Calculated properties

compound  space group  case  functional  defect formation energy of interstitial hydrogen in the +1 charge state for E_F at the top of the valence band [eV]
yttrium scandium nitride (YSc2N3)  P-3m1  H interstitial  r2SCAN, against HSE06's band edges  0.23